r2SCAN predicts that TiW<sub>3</sub> (Immm) has an average phonon frequency of the Ti atoms of 262 cm⁻¹ and an average phonon frequency of the W atoms of 154 cm⁻¹.
r²SCAN+rVV10 gives SiTe (Cmc21) an average phonon frequency of the Si atoms of 318 cm⁻¹ and an average phonon frequency of the Te atoms of 98 cm⁻¹.
r2SCAN predicts that Zn2SnSiN4 (I-4) has an average phonon frequency of the Zn atoms of 183 cm⁻¹, an average phonon frequency of the Sn atoms of 195 cm⁻¹, an average phonon frequency of the Si atoms of 510 cm⁻¹ and an average phonon frequency of the N atoms of 587 cm⁻¹.
r2SCAN gives trirutile Bi<sub>2</sub>MgO<sub>6</sub> an average phonon frequency of 345 cm⁻¹, a first-moment Debye temperature of 661 K, a widest phononic band gap of 58 cm⁻¹, a ZPE of 64.1 meV atom⁻¹ and a c<sub>V</sub>(298 K) of 0.323 J/g·K.
r2SCAN predicts that Ca<sub>2</sub>Rh<sub>5</sub>B<sub>4</sub> (Fmmm) has an average phonon frequency of the Ca atoms of 173 cm⁻¹, an average phonon frequency of the Rh atoms of 182 cm⁻¹ and an average phonon frequency of the B atoms of 478 cm⁻¹.
r²SCAN+rVV10 predicts that MgSnAsP (Cc) has an average phonon frequency of the Mg atoms of 246 cm⁻¹, an average phonon frequency of the Sn atoms of 135 cm⁻¹, an average phonon frequency of the As atoms of 162 cm⁻¹ and an average phonon frequency of the P atoms of 273 cm⁻¹.
r2SCAN gives AgMgIrF6 (P-31c) an average phonon frequency of the Ag atoms of 86 cm⁻¹, an average phonon frequency of the Mg atoms of 333 cm⁻¹, an average phonon frequency of the Ir atoms of 172 cm⁻¹ and an average phonon frequency of the F atoms of 318 cm⁻¹.
r2SCAN predicts that orthorhombic CaNbO<sub>3</sub> has an average phonon frequency of the Ca atoms of 181 cm⁻¹, an average phonon frequency of the Nb atoms of 245 cm⁻¹ and an average phonon frequency of the O atoms of 396 cm⁻¹.
r2SCAN predicts that NaGdGeO<sub>4</sub> (Pnma) has an average phonon frequency of the Na atoms of 197 cm⁻¹, an average phonon frequency of the Gd atoms of 136 cm⁻¹, an average phonon frequency of the Ge atoms of 297 cm⁻¹ and an average phonon frequency of the O atoms of 432 cm⁻¹.
r²SCAN+rVV10 predicts that SrSn<sub>3</sub>S<sub>4</sub> (Pm) has an average phonon frequency of the Sr atoms of 112 cm⁻¹, an average phonon frequency of the Sn atoms of 94 cm⁻¹ and an average phonon frequency of the S atoms of 202 cm⁻¹.
r²SCAN+U predicts that Bi<sub>2</sub>FePd<sub>3</sub>O<sub>8</sub> (P-1) has an average phonon frequency of 322 cm⁻¹, a first-moment Debye temperature of 617 K, a widest phononic band gap of 24 cm⁻¹, a ZPE of 59.8 meV atom⁻¹ and a c<sub>V</sub>(298 K) of 0.302 J/g·K.
r2SCAN gives NiZr<sub>6</sub>Cl<sub>15</sub> (Im-3m) an average phonon frequency of 177 cm⁻¹, a first-moment Debye temperature of 339 K, a widest phononic band gap of 22 cm⁻¹, a ZPE of 32.8 meV atom⁻¹ and a c<sub>V</sub>(298 K) of 0.449 J/g·K.
r2SCAN gives Mo<sub>6</sub>Co<sub>7</sub> (R-3m) an average phonon frequency of the Mo atoms of 154 cm⁻¹ and an average phonon frequency of the Co atoms of 214 cm⁻¹.
r2SCAN predicts that Ga4TiO8 (C2/m) has an average phonon frequency of the Ga atoms of 244 cm⁻¹, an average phonon frequency of the Ti atoms of 298 cm⁻¹ and an average phonon frequency of the O atoms of 480 cm⁻¹.
r2SCAN predicts that 15R-ZnS (R3m) has an average phonon frequency of the Zn atoms of 151 cm⁻¹ and an average phonon frequency of the S atoms of 277 cm⁻¹.
r²SCAN+U gives Sr3ZnCoO6 (C2/c) an average phonon frequency of the Sr atoms of 153 cm⁻¹, an average phonon frequency of the Zn atoms of 158 cm⁻¹, an average phonon frequency of the Co atoms of 343 cm⁻¹ and an average phonon frequency of the O atoms of 389 cm⁻¹.